DFT results

optB86b-vdW run on Bi2OS2 (P4/nmm) finished: mass density = 7.55 g/cc, decomposition energy (negative if stable) = -5 meV per atom
r2SCAN+rVV10 run on AuCu3-type ThSn3 (Pm-3m), no spin finished: mass density = 9.28 g/cc, cohesive energy (E_coh) = 4.66 eV per atom, density of states at the Fermi level = 0.676 per eV per atom; vs observed: ThSn3 (L12, Pm-3m): density 9.3 g/cm³ (298 K, X-ray powder diffraction)